HfTiSi₃As (Cmcm, orthorhombic) | a learned potential, on a structure that the potential relaxed and DFT didn't | volume by a learned potential, on a structure that it relaxed and DFT didn't: 15.97 Å³ per atom | formation energy by a learned potential, on a structure that it relaxed and DFT didn't: -0.591 eV per atom | energy above rivals by a learned potential, on a structure that it relaxed and DFT didn't: 52 meV per atom
Zr2CH (P3m1) | DFT-r2SCAN | formation energy: -0.82 eV/atom
H2O on Na in LiCl(001) at −2% strain | PBE-D3 | distance from the site: 2.38 Å | shift of the vacuum level: -0.29 eV
Bi(IO₃)₂Cl (C2, monoclinic) | vdW-DF3-opt2 | volume: 17.7 Å³/atom
Ga₃InAs₄ (ε = +2%) | golden rule on k·p from HSE with spin-orbit coupling, exact exchange interpolated by composition | radiative coefficient B: 1.31 10⁻¹⁰ cm³/s
SiGe alloy (Ge content: 5%, Ga concentration: 10^18.1/cm³, growth: 650 °C in 10^−1 bar hydrogen, post-growth anneal: 300 °C) | VASP (PBEsol) | log10 of the holes per cm³: 18.01
scheelite-type hafnium germanate | r2SCAN+rVV10 | shear modulus: 107 GPa | Young's modulus: 279 GPa
MoS2: monolayer MoS2 with 1 Mo, 1 N and 2 O added, and 2 S removed, structure 2edee8 | Our DFT code (PBEsol) | energy from the start: -1.04 eV
TiN on 1.8 nm HfO2 and 0.74 nm SiO2, oxygen plane with 1 N | DFT-PBE | work of separation: 5.04 J/m²
Cs₂Cd₂O₃ (C2/m, monoclinic) | r2SCAN+rVV10 | formation energy: -1.30 eV/atom
distorted perovskite strontium hafnium sulfide(101) surface | r2SCAN+rVV10 | surface energy: 0.84 J/m2
Y₂GeCl₂ (R3̄m, rhombohedral) | r2SCAN+rVV10 | net magnetic moment: 0.00 μB/atom
SrZrN₂ (R3̄m, rhombohedral) | r2SCAN, for its lowest face | surface energy: 0.78 J/m² | ionisation energy of the face: 2.98 eV
ZrIrCuSn (F4̄3m, cubic) | DFT-r2SCAN | density: 11.43 g/cm³ | cohesive energy: 5.52 eV/atom
perovskite calcium hafnium sulfide | DFT-HSE06 | calculated band gap: 2.34 eV
SrAl2GeO6 (P21) | DFT-r2SCAN | net magnetic moment: 0.00 μB/atom
RaSrO₂ (Fd3̄m, cubic) | DFT-r2SCAN | calculated band gap: 2.64 eV
gold overlayer separated from the (110) surface of GaAs by 3 planes of BeTe | DFT-PBEsol | log10 of the density of mid-gap states: 13.55 per eV and cm² | work of separation: 1.42 J/m²
LaB₂ (P6/mmm, hexagonal) | DFT-PBE | density: 6.47 g/cm³ | energy above competing phases: 256 meV/atom | cohesive energy: 5.79 eV/atom | states at Fermi level: 0.64 per eV per atom
Ag₉GaS₆ (P2₁3, cubic) | r2SCAN+rVV10 | formation energy: -0.24 eV/atom; vs experiment: Ag9GaS6 (phase not stated): formation enthalpy = -393.9 kJ/mol (298 K, EMF)
Zr2CoAg2 (I4/mmm) | DFT (LDA) (remark: the magnetic order is undecided) | net magnetic moment: 0.00 μB/atom
OV⁰ defect in cubic SiC at a strain of (+1.5, +1.5, 0)% | ΔSCF r2SCAN with Berry-phase dipoles | Stark dipole along z: -0.672 D
Cd₂GeS₄ (I4̄, tetragonal) | DFT-r2SCAN | net magnetic moment: 0.00 μB/atom
vacancy-ordered double perovskite K2PdCl6 (Fm-3m) | r2SCAN+rVV10 | density: 2.96 g/cm³ | energy above competing phases: -117 meV/atom | cohesive energy: 3.04 eV/atom